Simulation summary

* HfNbMo2N4 in P3m1, no. 156: r2SCAN meta-GGA (remark: doubtful) room-temperature resistivity 104.5 uOhm cm